First-principles data

Calculations on CoCp(CO)2 adsorbed on hydroxylated bixbyite In2O3(111), with 3.4 bridging OH per nm² (adsorbed without dissociation, 0.56/nm²) with r2SCAN+rVV10 (remark: a bond of the surface opens) yield a min. d(Co–In), adsorbate Co to surface In of 2.84 Å, a min. d(O–In), adsorbate O to surface In of 2.25 Å, a min. d(C–O), adsorbate C to surface O of 1.41 Å, a largest change in cobalt-carbon bond length on adsorption of 0.124 Å, a largest change in carbon-oxygen bond length on adsorption of 0.090 Å and a largest adsorption-induced change in C-C bond length of -0.014 Å.